[PBEsol+DMFT] chalcopyrite silver indium sulfide (I-42d, tetragonal), Rh-for-Ag substitution, 12.5% Rh-doped: largest long-lived d-shell local moment in the paramagnetic state = 1.535 μB, largest instantaneous d-shell magnetic moment = 1.736 μB
[PBEsol+DMFT] Ca3FeN3 (Cmcm, orthorhombic), (110) facet, 12.8 Å thick layer: largest long-lived d-shell local moment in the paramagnetic state = 3.227 μB, largest instantaneous d-shell magnetic moment = 3.378 μB
[PBEsol+DMFT] TaNi7As2 (I4/mmm, tetragonal), neutral vacant Ta site, 50-atom simulation cell: largest long-lived d-shell local moment in the paramagnetic state = 0.110 μB, largest instantaneous d-shell magnetic moment = 1.032 μB
[PBEsol+DMFT] TiW3N4 (Imm2), neutral W vacancy (site 1 of 2), 32-atom cell: largest long-lived d-shell local moment in the paramagnetic state = 0.042 μB, largest instantaneous d-shell magnetic moment = 1.436 μB
[PBEsol+DMFT] Cu3Au-type VIr3, As-for-Ir substitution, 8.33% As-doped: largest long-lived d-shell local moment in the paramagnetic state = 0.378 μB, largest instantaneous d-shell magnetic moment = 1.857 μB
[PBEsol+DMFT] Mn2CoGe (F-43m, cubic): largest long-lived d-shell local moment in the paramagnetic state = 3.316 μB, largest instantaneous d-shell magnetic moment = 3.520 μB
[PBEsol+DMFT] AgMnSnSe4 (Imma, orthorhombic): largest long-lived d-shell local moment in the paramagnetic state = 3.235 μB, largest instantaneous d-shell magnetic moment = 3.475 μB
[PBEsol+DMFT] ErTiGe, thin (001)-oriented layer, thickness of about 8 Å, with substitution of the outermost Er by Gd: largest long-lived d-shell local moment in the paramagnetic state = 0.399 μB, largest instantaneous d-shell magnetic moment = 1.656 μB, quasiparticle mass enhancement factor m*/mb = 1.411